In experiments on Ba(N3)2 (P21/m), the density is 3.22 g/cm³.
Task: estimate the r2SCAN result for Ba(N3)2 (P21/m).
Answer: theoretical density 3.23 g cm⁻³, ΔE vs. competing phases 58 meV per atom and crystal binding energy relative to isolated atoms 4.63 eV/atom

Task: estimate the PBE result for WFeB (Pnma).
Answer: theoretical density 13.26 g cm⁻³, ΔE vs. competing phases -20 meV per atom, crystal binding energy relative to isolated atoms 6.90 eV/atom and N(EF) 0.65 per eV per atom

Task: estimate the r2SCAN result for K3BaFeO3 (Cmcm).
Answer: theoretical density 3.38 g cm⁻³ and crystal binding energy relative to isolated atoms 3.83 eV/atom

Q: What does r²SCAN+D4 give for H2IBrO2 (P1)?
A: The theoretical density is 3.22 g cm⁻³ and the ΔE vs. competing phases is 303 meV per atom.

Task: estimate the r2SCAN result for MoCr2Si6 (I4/mmm).
Answer: theoretical density 5.56 g cm⁻³, ΔE vs. competing phases 19 meV per atom, crystal binding energy relative to isolated atoms 4.83 eV/atom and N(EF) 0.06 per eV per atom

Q: What does r²SCAN+U give for CuNi2O3 (Cmcm)?
A: The theoretical density is 6.70 g cm⁻³ and the ΔE vs. competing phases is 36 meV per atom.

Q: What does r2SCAN give for K2CoMnS4 (C2)?
A: The theoretical density is 2.71 g cm⁻³, the ΔE vs. competing phases is 16 meV per atom and the crystal binding energy relative to isolated atoms is 3.69 eV/atom.

Task: estimate the PBE result for ScMg2Si2 (P4/mbm).
Answer: theoretical density 2.53 g cm⁻³, ΔE vs. competing phases 225 meV per atom, crystal binding energy relative to isolated atoms 3.45 eV/atom and N(EF) 0.49 per eV per atom

Task: estimate the r²SCAN+rVV10 result for Mg2ScAlTe5 (P3m1).
Answer: theoretical density 4.84 g cm⁻³ and crystal binding energy relative to isolated atoms 3.66 eV/atom

In the lab, RbMnO4 (Pnma) shows a density of 3.325 g/cm³ (298 K).
Task: estimate the r2SCAN result for RbMnO4 (Pnma).
Answer: theoretical density 3.31 g cm⁻³, ΔE vs. competing phases 11 meV per atom and crystal binding energy relative to isolated atoms 4.13 eV/atom

Q: What does r2SCAN give for CsBeSbF6 (P21)?
A: The theoretical density is 3.77 g cm⁻³ and the crystal binding energy relative to isolated atoms is 4.35 eV/atom.

Task: estimate the r2SCAN result for CsRbPa2Se6 (P4/mmm).
Answer: theoretical density 5.74 g cm⁻³, ΔE vs. competing phases 0 meV per atom and crystal binding energy relative to isolated atoms 4.57 eV/atom

Task: estimate the PBE result for PrPt3B (P4mm).
Answer: theoretical density 14.52 g cm⁻³, ΔE vs. competing phases -22 meV per atom and N(EF) 0.13 per eV per atom

Task: estimate the r2SCAN result for SrCoIr (Imma).
Answer: theoretical density 10.12 g cm⁻³, ΔE vs. competing phases 132 meV per atom, crystal binding energy relative to isolated atoms 4.60 eV/atom and N(EF) 0.61 per eV per atom

Q: What does r²SCAN+rVV10 give for RbAu4In4 (I4/m)?
A: The theoretical density is 9.92 g cm⁻³, the ΔE vs. competing phases is 94 meV per atom, the crystal binding energy relative to isolated atoms is 3.17 eV/atom and the N(EF) is 0.27 per eV per atom.

Measurements on AgHgSI (high-temperature orthorhombic) find a density of 6.7 g/cm³ (X-ray density).
Q: What does r²SCAN+rVV10 give for AgHgSI (Pmma)?
A: The theoretical density is 6.77 g cm⁻³, the ΔE vs. competing phases is -9 meV per atom and the crystal binding energy relative to isolated atoms is 2.38 eV/atom.